DFT results

Ga dangling bond back-bonded to three N atoms near the interface of Si3N4 on the polar faces of GaN, 0.6 Å into the GaN from interface 1, the Ga face, (0001), of GaN against Si3N4, total charge +1, reaction: Ga-H + H on an anion → bare Ga + H2 | HSE06 (remark: one path at one site in one model; not checked against measurements) | Ea (forward) 0.36 eV | Ea,rev 0.96 eV | reaction energy, ΔE -0.60 eV
threefold-coordinated Si atom (O_3≡Si•) near the interface of SiO2 on Si(001) (model 2), 2.6 Å into the amorphous SiO2 from interface 1, total charge 0, reaction: Si• + H2O → Si-OH + H | HSE06 (remark: one path at one site in one model; not checked against measurements) | Ea (forward) 1.02 eV | Ea,rev 1.37 eV | reaction energy, ΔE -0.35 eV